Calculated properties

- gas-phase negative ion formation via e⁻ + SnHBr → SnH + Br⁻: CCSD(T)//ωB97X-D3(BJ) (remark: not checked against measurements) thermodynamic threshold energy at 0 K 0.00 eV
- gas-phase ion-pair formation e⁻ + ZnMe(OH) → Zn(OH)⁻ + CH3⁺ + e⁻: r2SCAN-D4//ωB97X-D3(BJ) (remark: not checked against measurements) thermodynamic threshold energy at 0 K 11.72 eV
- gas-phase negative ion formation via e⁻ + TiOF → TiO + F⁻: PBE0-D3(BJ)//ωB97X-D3(BJ) (remark: not checked against measurements) thermodynamic threshold energy at 0 K 2.46 eV
- ionizing collision of an electron with a free CuCl(NH<sub>3</sub>) molecule producing Cu(NH<sub>3</sub>) + Cl⁺ + 2e: PBE0-D3(BJ)//ωB97X-D3(BJ) (remark: not checked against measurements) thermodynamic threshold energy at 0 K 17.85 eV
- dissociative attachment of a free electron to PdO<sub>2</sub> (gas phase, products PdO⁻ and O): PBE0-D3(BJ)//ωB97X-D3(BJ) (remark: not checked against measurements; a ground state's spin is unsure) thermodynamic threshold energy at 0 K 1.07 eV
- gas-phase dissociative electron attachment e⁻ + CF3COMe → CH3C(O)CF2⁻ + F, parent molecule: 1,1,1-trifluoroacetone: r2SCAN-D4//ωB97X-D3(BJ) (remark: not checked against measurements) thermodynamic threshold energy at 0 K 3.32 eV
- NCO⁻ formation from HfCl<sub>3</sub>(NCO) by gas-phase DEA with loss of neutral HfCl<sub>3</sub>: ωB97M-V//ωB97X-D3(BJ) (remark: not checked against measurements) thermodynamic threshold energy at 0 K 1.94 eV
- electron-impact fragmentation of CuH<sub>2</sub> gas into the cation CuH⁺ and the atomic anion H⁻: B2GP-PLYP-D3(BJ)//ωB97X-D3(BJ) (remark: not checked against measurements) thermodynamic threshold energy at 0 K 10.08 eV
- gas-phase dissociative ionization e⁻ + GeCl3(NEtMe) → GeCl3 + NEtMe⁺ (rearranged) + 2 e⁻: B2GP-PLYP-D3(BJ)//ωB97X-D3(BJ) (remark: not checked against measurements) thermodynamic threshold energy at 0 K 8.32 eV
- the gas-phase dissociative ionization e⁻ + AsMe2(SMe) → AsMe2 + SMe⁺ + 2 e⁻: CCSD(T)//ωB97X-D3(BJ) (remark: not checked against measurements) thermodynamic threshold energy at 0 K 11.83 eV
- gas-phase DEA channel Co(C<sub>2</sub>H<sub>4</sub>) + e⁻ → Co⁻ + C<sub>2</sub>H<sub>4</sub>: CCSD(T)//ωB97X-D3(BJ) (remark: not checked against measurements; a ground state's spin is unsure) thermodynamic threshold energy at 0 K -0.07 eV
- the gas-phase dissociative electron attachment e⁻ + SnH2I2 → SnH2I⁻ + I: r2SCAN-D4//ωB97X-D3(BJ) (remark: not checked against measurements) thermodynamic threshold energy at 0 K -0.03 eV
- ionizing collision of an electron with a free C<sub>2</sub>F molecule producing CF + C⁺ + 2e, parent molecule: fluoroethynyl radical: PBE0-D3(BJ)//ωB97X-D3(BJ) (remark: not checked against measurements) thermodynamic threshold energy at 0 K 16.96 eV
- gas-phase dissociative ionization e⁻ + SiBr(NMe2)2 → SiBr(NMe2)⁺ + NMe2 + 2 e⁻: B2GP-PLYP-D3(BJ)//ωB97X-D3(BJ) (remark: not checked against measurements) thermodynamic threshold energy at 0 K 10.34 eV
- gas-phase ion-pair formation e⁻ + GeMe2Cl → GeMe2⁺ + Cl⁻ + e⁻: ωB97M-V//ωB97X-D3(BJ) (remark: not checked against measurements) thermodynamic threshold energy at 0 K 7.36 eV
- gas-phase dissociative ionization e⁻ + MoO2(OiPr) → MoO(OiPr)⁺ + O + 2 e⁻: PBE0-D3(BJ)//ωB97X-D3(BJ) (remark: not checked against measurements) thermodynamic threshold energy at 0 K 13.68 eV